Simulation summary

1. MnIr3Al2 (P-3m1), (10-10) surface, 7.3 Å film: GGA-PBEsol D(E) averaged from about 0.2 eV below to about 0.2 eV above E_F 0.723 states/eV per atom, spin polarization near the Fermi level 14.03 %, largest atomic spin magnetic moment 3.089 μB
2. IrIn (C2/m): MS-PBEl D(E) averaged from about 0.2 eV below to about 0.2 eV above E_F 0.625 states/eV per atom
3. PtAg5 (P4/mmm): HSE06 hybrid DFT D(E) averaged from about 0.2 eV below to about 0.2 eV above E_F 0.258 states/eV per atom
4. LaZn3Al (I4mm), (100) surface, 4.3 Å film: r2SCAN meta-GGA D(E) averaged from about 0.2 eV below to about 0.2 eV above E_F 0.876 states/eV per atom
5. Ir2Cu3Al3 (P3m1): GGA-PBEsol D(E) averaged from about 0.2 eV below to about 0.2 eV above E_F 0.338 states/eV per atom, G_H 42.39 GPa, VRH-averaged elastic modulus E 117.1 GPa, C11 269.6 GPa, C12 140.0 GPa, C13 89.98 GPa
6. CrFe2Rh (I4/mmm), (100) surface, 7.2 Å film: r2SCAN meta-GGA (remark: doubtful) D(E) averaged from about 0.2 eV below to about 0.2 eV above E_F 0.816 states/eV per atom, spin polarization near the Fermi level -25.89 %, largest atomic spin magnetic moment 3.913 μB
7. MgPdAuZn, (110)-oriented film, about 13 Å thick, with Pt for the outermost Au: HSE06 hybrid DFT D(E) averaged from about 0.2 eV below to about 0.2 eV above E_F 0.297 states/eV per atom
8. Ag2Zn8Ga (C2/m), (100) surface, 20.1 Å film: HSE06 hybrid DFT (remark: doubtful) D(E) averaged from about 0.2 eV below to about 0.2 eV above E_F 0.235 states/eV per atom
9. SrRh2Sn2(100) slab (I4/mmm), 6.6 Å film: rev-vdW-DF2 D(E) averaged from about 0.2 eV below to about 0.2 eV above E_F 0.643 states/eV per atom
10. Ta3Te2 (I4/mmm): rVV10 D(E) averaged from about 0.2 eV below to about 0.2 eV above E_F 0.517 states/eV per atom, G_H 28.57 GPa, VRH-averaged elastic modulus E 74.83 GPa, C11 187.6 GPa, C12 73.99 GPa, C13 24.50 GPa
11. MgPd6Zn5(010) slab (Cmmm), 12.3 Å film: r2SCAN+D3(BJ) D(E) averaged from about 0.2 eV below to about 0.2 eV above E_F 0.391 states/eV per atom
12. La3PSe2 (C2/m), (010) surface, 12.7 Å film: GGA-PBEsol D(E) averaged from about 0.2 eV below to about 0.2 eV above E_F 0.545 states/eV per atom
13. WSi(101) slab (P4/nmm), 11.0 Å film: HISS D(E) averaged from about 0.2 eV below to about 0.2 eV above E_F 0.188 states/eV per atom
14. Ca2Rh (I4/mcm): OFR2 D(E) averaged from about 0.2 eV below to about 0.2 eV above E_F 0.576 states/eV per atom
15. Ba2RhNi(11-20) slab (R3m), 4.2 Å film: HSE06 hybrid DFT D(E) averaged from about 0.2 eV below to about 0.2 eV above E_F 0.499 states/eV per atom, spin polarization near the Fermi level -1.50 %, largest atomic spin magnetic moment 1.044 μB
16. MgLa2Pt2Al3 (Cm): MS0 D(E) averaged from about 0.2 eV below to about 0.2 eV above E_F 0.697 states/eV per atom
17. NbPt6Ni2(100) slab (C2/m), 22.0 Å film: r2SCAN meta-GGA D(E) averaged from about 0.2 eV below to about 0.2 eV above E_F 0.875 states/eV per atom
18. TiPd3 (I4/mmm): HSEsol D(E) averaged from about 0.2 eV below to about 0.2 eV above E_F 0.300 states/eV per atom, mean Fermi speed 5.502 10⁵ m/s
19. NbPd2Al3(101) slab (P4/mmm), 8.5 Å film: GGA-PBEsol D(E) averaged from about 0.2 eV below to about 0.2 eV above E_F 0.515 states/eV per atom
20. Au3Zn (P-6m2), (11-20) surface, 5.8 Å film: HSE06 hybrid DFT (remark: doubtful) D(E) averaged from about 0.2 eV below to about 0.2 eV above E_F 0.346 states/eV per atom
21. Ti4NiZn(110) slab (P4/mmm), 4.2 Å film: SG4 D(E) averaged from about 0.2 eV below to about 0.2 eV above E_F 1.404 states/eV per atom
22. Ti3C2N (Immm): HSE06 hybrid DFT D(E) averaged from about 0.2 eV below to about 0.2 eV above E_F 0.199 states/eV per atom
23. ordered CoIn0.2Al0.8(110) slab (P4/mmm), 8.0 Å film: GGA-PBEsol D(E) averaged from about 0.2 eV below to about 0.2 eV above E_F 0.873 states/eV per atom
24. hexagonal Ni3Sn: r2SCAN+rVV10 D(E) averaged from about 0.2 eV below to about 0.2 eV above E_F 0.570 states/eV per atom